When SnGe2Si (space group I-42d, no. 122) is calculated with Meep, on r²SCAN with the gap of HSE06, the extinction ratio of the wire grid at 365 nm is 52.3 dB and the wire-grid transmittance T at λ = 365 nm is 55 %.
We ran Meep, on r²SCAN on Zr2NaAsTe2 (space group P-3m1, no. 164) and found that its extinction ratio of the wire grid at 365 nm is 25.2 dB and its wire-grid transmittance T at λ = 365 nm is 67 %.
When Sn2CdBeAs4 (space group I-4, no. 82) is calculated with Meep, on r²SCAN+rVV10 with the gap of HSE06, the extinction ratio of the wire grid at 365 nm is 28.7 dB and the wire-grid transmittance T at λ = 365 nm is 64 %.
We ran Meep, on r²SCAN on Cu3La (space group Pnma, no. 62) and found that its extinction ratio of the wire grid at 365 nm is 25.8 dB and its wire-grid transmittance T at λ = 365 nm is 66 %.
We ran Meep, on r²SCAN on ZrSb (space group Cmcm, no. 63) and found that its extinction ratio of the wire grid at 365 nm is 33.2 dB and its wire-grid transmittance T at λ = 365 nm is 64 %.
When NbFeTe3 (space group P2_1/m, no. 11) is calculated with Meep, on r²SCAN with the gap of HSE06, the extinction ratio of the wire grid at 365 nm is 22.1 dB and the wire-grid transmittance T at λ = 365 nm is 66 %.
When Y4PtAl3 (space group Pmm2) is calculated with Meep, on r²SCAN, the extinction ratio of the wire grid at 365 nm is 18.9 dB and the wire-grid transmittance T at λ = 365 nm is 65 %.
When Co2Ni4Cu (space group R-3m) (gap: HSE06, wavelength: 365, period: 100, width: 30, height: 150) is calculated with Meep, on PBEsol, the extinction ratio of the wire grid at 365 nm is 25.2 dB and the wire-grid transmittance T at λ = 365 nm is 71 %.
When Ga2Pt5Fe (space group Cmmm, no. 65) is calculated with Meep, on r²SCAN, the extinction ratio of the wire grid at 365 nm is 31.1 dB and the wire-grid transmittance T at λ = 365 nm is 68 %.
When Mo2LiO4 (space group Imma, no. 74) is calculated with Meep, on r²SCAN+U with the gap of HSE06, the extinction ratio of the wire grid at 365 nm is 2.1 dB and the wire-grid transmittance T at λ = 365 nm is 91 %.
When BiSr3O6 (space group R-3, no. 148) is calculated with Meep, on r²SCAN, the extinction ratio of the wire grid at 365 nm is 3.7 dB and the wire-grid transmittance T at λ = 365 nm is 84 %.
We ran Meep, on r²SCAN on CuPdSr (space group Pnma, no. 62) and found that its extinction ratio of the wire grid at 365 nm is 23.4 dB and its wire-grid transmittance T at λ = 365 nm is 65 %.